Simulation summary

[the study of adsorption in HSE06+D4 (starting from r2SCAN's structures)] Zr6N5 (C2/m), (131) surface: adsorption energy of O by HSE06+D4 = -2.70 eV
[the study of adsorption in HSE06+D4 (starting from r2SCAN+rVV10's structures)] In₄AsP₃ (102) (I4̄2m): adsorption energy of O by HSE06+D4 = 1.00 eV, adsorption energy of S by HSE06+D4 = 0.13 eV, adsorption energy of O less that of S by HSE06+D4 = 0.875 eV
[the study of adsorption in HSE06+D4 (starting from r2SCAN's structures)] hexagonal ditungsten trinitride (0001), slab: large: adsorption energy of O by HSE06+D4 = -1.113 eV
[the study of adsorption in HSE06+D4 (starting from r2SCAN's structures)] Sc3Pd2In3 (P-62m), (10-10) surface: adsorption energy of O by HSE06+D4 = -2.43 eV
[the study of adsorption in HSE06+D4 (starting from r2SCAN's structures)] chalcopyrite BeSiAs₂ (110): adsorption energy of O by HSE06+D4 = -0.04 eV, adsorption energy of S by HSE06+D4 = -0.38 eV, adsorption energy of O less that of S by HSE06+D4 = 0.341 eV
[the study of adsorption in HSE06+D4 (starting from r2SCAN's structures)] Nb₄SiC₂ (130) (Cmcm): adsorption energy of O by HSE06+D4 = -2.24 eV
[the study of adsorption in HSE06+D4 (starting from r2SCAN+rVV10's structures)] AgCdGaTe3 (Cm), (010) surface: adsorption energy of O by HSE06+D4 = 1.70 eV, adsorption energy of S by HSE06+D4 = 0.34 eV, adsorption energy of O less that of S by HSE06+D4 = 1.359 eV
[the study of adsorption in HSE06+D4 (starting from r2SCAN's structures)] W3Mo (Fm-3m), (110) surface: adsorption energy of O by HSE06+D4 = -1.94 eV, adsorption energy of N by HSE06+D4 = -2.37 eV, adsorption energy of N less that of O by HSE06+D4 = -0.42 eV
[the study of adsorption in HSE06+D4 (starting from r2SCAN+rVV10's structures)] Mg₂AuInTe₄ (102) (I4̄2m): adsorption energy of O by HSE06+D4 = 0.77 eV, adsorption energy of S by HSE06+D4 = 0.02 eV, adsorption energy of O less that of S by HSE06+D4 = 0.744 eV
[the study of adsorption in HSE06+D4 (starting from r2SCAN's structures)] Zr₂B (0001) (R3̄m): adsorption energy of O by HSE06+D4 = -3.58 eV
[the study of adsorption in HSE06+D4 (starting from r2SCAN's structures)] Ba₂SrB₁₈ (113) (P4/mmm): adsorption energy of O by HSE06+D4 = -1.70 eV, adsorption energy of S by HSE06+D4 = -2.02 eV, adsorption energy of O less that of S by HSE06+D4 = 0.317 eV
[the study of adsorption in HSE06+D4 (starting from r2SCAN's structures)] ScNi₂Ge (112̄0) (P6₃/mmc): adsorption energy of O by HSE06+D4 = -1.835 eV
[the study of adsorption in HSE06+D4 (starting from r2SCAN's structures)] SmNbSi (100) (P4/nmm): adsorption energy of O by HSE06+D4 = -3.232 eV
[the study of adsorption in HSE06+D4 (starting from r2SCAN+rVV10's structures)] LaAs2P3 (P21/m), (100) surface: adsorption energy of O by HSE06+D4 = -0.26 eV, adsorption energy of S by HSE06+D4 = -0.83 eV, adsorption energy of O less that of S by HSE06+D4 = 0.574 eV
[the study of adsorption in HSE06+D4 (starting from r2SCAN's structures)] LaNi₃Rh₂ (110) (Cmmm): adsorption energy of O by HSE06+D4 = -0.97 eV
[the study of adsorption in HSE06+D4 (starting from r2SCAN's structures)] Ta₂Ir (001) (P4₂/mnm): adsorption energy of O by HSE06+D4 = -2.88 eV
[the study of adsorption in HSE06+D4 (starting from r2SCAN's structures)] Si₂BP (102) (I4̄2d): adsorption energy of O by HSE06+D4 = -1.14 eV
[the study of adsorption in HSE06+D4 (starting from r2SCAN's structures)] Ca₆Pd₅ (001) (Immm), slab: large: adsorption energy of O by HSE06+D4 = -1.83 eV
[the study of adsorption in HSE06+D4 (starting from r2SCAN's structures)] HfCuGe (210) (Pnma): adsorption energy of O by HSE06+D4 = -1.146 eV
[the study of adsorption in HSE06+D4 (starting from r2SCAN's structures)] CaBi2Se4 (R-3m), (0001) surface: adsorption energy of O by HSE06+D4 = 2.43 eV, adsorption energy of S by HSE06+D4 = 1.00 eV, adsorption energy of O less that of S by HSE06+D4 = 1.429 eV
[the study of adsorption in HSE06+D4 (starting from r2SCAN+rVV10's structures)] PbSn₄Te₅ (001) (I4/mmm): adsorption energy of O by HSE06+D4 = 1.90 eV, adsorption energy of S by HSE06+D4 = 0.67 eV, adsorption energy of O less that of S by HSE06+D4 = 1.23 eV
[the study of adsorption in HSE06+D4 (starting from r2SCAN+rVV10's structures)] SrAl₂Te₂Se₂ (011) (Cccm): adsorption energy of O by HSE06+D4 = 0.66 eV, adsorption energy of S by HSE06+D4 = -0.30 eV, adsorption energy of O less that of S by HSE06+D4 = 0.955 eV
[the study of adsorption in HSE06+D4 (starting from r2SCAN's structures)] La2SiP (Cmcm), (010) surface: adsorption energy of O by HSE06+D4 = -1.66 eV, adsorption energy of S by HSE06+D4 = -2.85 eV, adsorption energy of O less that of S by HSE06+D4 = 1.195 eV
[the study of adsorption in HSE06+D4 (starting from r2SCAN's structures)] Ca₂CdN₂ (001) (I4/mmm): adsorption energy of O by HSE06+D4 = 0.909 eV
[the study of adsorption in HSE06+D4 (starting from r2SCAN's structures)] orthorhombic copper germanium selenide (010) (Imm2): adsorption energy of O by HSE06+D4 = 2.40 eV
[the study of adsorption in HSE06+D4 (starting from r2SCAN's structures)] Sc₃AlC₄ (112) (Immm): adsorption energy of O by HSE06+D4 = -2.63 eV
[the study of adsorption in HSE06+D4 (starting from r2SCAN's structures)] HfRhGa (112̄1) (P6̄2m) (remark: on one of two sides that nearly tie): adsorption energy of O by HSE06+D4 = -2.01 eV
[the study of adsorption in HSE06+D4 (starting from r2SCAN+rVV10's structures)] Ag₃AsSe₃ (112̄0) (R3c): adsorption energy of O by HSE06+D4 = 1.97 eV, adsorption energy of S by HSE06+D4 = 0.38 eV, adsorption energy of O less that of S by HSE06+D4 = 1.588 eV
[the study of adsorption in HSE06+D4 (starting from r2SCAN's structures)] TiNb₅C₆ (131) (C2/m): adsorption energy of O by HSE06+D4 = 0.24 eV
[the study of adsorption in HSE06+D4 (starting from r2SCAN's structures)] ScWB3 (Cmcm), (010) surface: adsorption energy of O by HSE06+D4 = -2.864 eV
[the study of adsorption in HSE06+D4 (starting from r2SCAN's structures)] Ta₄AlC₃ MAX phase (0001): adsorption energy of O by HSE06+D4 = -2.127 eV
[the study of adsorption in HSE06+D4 (starting from r2SCAN's structures)] MgV4Ru5 (P4/mmm), (001) surface: adsorption energy of O by HSE06+D4 = -1.43 eV